Task: estimate the r2SCAN+rVV10 result for LaAl3Te6 in C2/m.
Answer: average volume per atom 33 Å³ per atom

Q: What does r2SCAN+U give for Ti2OsO6 in Pmn2_1?
A: The bulk modulus is 247 GPa.

Q: What does r2SCAN give for ZrTi2Si in I4_1/amd?
A: The average volume per atom is 18 Å³ per atom.

Task: estimate the r2SCAN result for Na4RuO4 in I4/m.
Answer: E_f -1.4 eV atom⁻¹

Task: estimate the r2SCAN+U result for CuMnSiO4 in Pnma.
Answer: density 4.46 g/cc, E_hull (compound itself excluded from the hull) 65 meV/atom and N(EF) 0.19 per eV per atom

Task: estimate the r2SCAN result for BaHg2(AsO4)2 in P-1.
Answer: density 6.32 g/cc, E_hull (compound itself excluded from the hull) 12 meV/atom and cohesive energy (E_coh) 3.88 eV atom⁻¹

Q: What does r2SCAN+rVV10 give for HgGa2S2 in P-3m1?
A: The density is 5.85 g/cc, the E_hull (compound itself excluded from the hull) is 74 meV/atom and the cohesive energy (E_coh) is 3.14 eV atom⁻¹.

Q: What does r2SCAN give for the (201) surface of Mn3Ni4Ge in P4/mmm?
A: The WF is 4.5 eV.

Task: estimate the r2SCAN result for Sc3Rh3P2S in P-62m.
Answer: density 6.53 g/cc, cohesive energy (E_coh) 5.57 eV atom⁻¹ and N(EF) 0.259 per eV per atom

Task: estimate the G0W0 with spin-orbit coupling result for orthorhombic Bi2Se3.
Answer: calculated electronic band gap 1.1 eV
In the lab, Bi2Se3 (tetradymite, R-3m) shows a band gap of 0.27 eV (298 K).

Task: estimate the r2SCAN result for the (001) facet of NaCdP in P4/nmm.
Answer: ionisation energy 2.8 eV

Q: What does r2SCAN give for the (210) facet of cubic perovskite CaCoH3?
A: The surface energy per unit area is 1.3 J m⁻².

Q: What does r2SCAN give for Sc6ZnGaC2 in Fm-3m?
A: The G is 71 GPa and the elastic modulus is 174 GPa.

Task: estimate the r2SCAN result for MnFe3 in Fm-3m.
Answer: total magnetic moment per atom 2.9 μ_B/atom

Task: estimate the r2SCAN result for the (010) facet of Li3YMn2Zr2N6 in Pc.
Answer: ionisation energy 2.8 eV

Q: What does r2SCAN give for GeW2O6 in Cmcm?
A: The calculated electronic band gap is 0.0 eV.